DFT results

Formula  Case  Theory  Remark  Result
amorphous InGaZnO4 with a low mass density of 4.75 g cm⁻³  O atom (bonded to 1 Ga and 3 Zn; 2.85 Å from the defect) at interstitial H (charge -1; as H on metal; nearest metals Zn at 1.6 Å, In at 2.5 Å, Zn at 2.7 Å, Zn at 3.0 Å and In at 3.1 Å)  r2SCAN  such values missed their lab check; a learned potential made the glass; usually not the lowest form at this charge; includes a lasting rearrangement of the glass  nuclear quadrupole coupling constant C_Q of ¹⁷O -1.21 MHz; EFG asymmetry parameter η 0.28
amorphous SiO2 with 4.1 × 10¹⁴ Si-CH3 groups/cm²  etch step (*O)3Si(CH3) + HCl(g) → (*O)2SiCl(CH3) + *OH (HCl breaking the Si-O back bond), at the Si that starts bonded to O at 1.61, O at 1.64, O at 1.66 and C at 1.84 Å, whose 1.66 Å bond breaks, 1.45 nm² cell  r²SCAN+rVV10  may include the release of crowding strain; one patch of a glass that a learned potential made; one site of one small amorphous model  zero-point energy correction to the reaction energy relative to the separated reactants 0.12 eV
adsorbate-free Ru(0001)  one impact of a neutral 25 eV H atom, incident along the normal, aimed at a point 0.1 Å from the highest Ru atom, on a line that passes 0.10 Å from Ru at the top and 1.48 Å from Ru 2.0 Å below the top, slab at 0 K, depths below the host's highest atom, negative above it  r²SCAN molecular dynamics  the pseudopotentials make the closest collision's repulsion too high; one trajectory, not a mean; leaves out the loss to the electrons, which may be larger  instantaneous projectile kinetic energy (t = 0.1 fs) 25.38 eV; instantaneous projectile kinetic energy (t = 1 fs) 26.64 eV; instantaneous projectile kinetic energy (t = 1.9 fs) 27.51 eV; instantaneous projectile kinetic energy (t = 2.8 fs) 16.04 eV; instantaneous projectile kinetic energy (t = 3.3 fs) 0.44 eV; instantaneous projectile kinetic energy (t = 4.4 fs) 25.25 eV
the gas-phase dissociation MeNO2 → CH2NO2 + H  parent molecule: nitromethane  r²SCAN-D4//ωB97X-D3(BJ)  not checked against measurements  bond strength (BDE, 0 K) 4.04 eV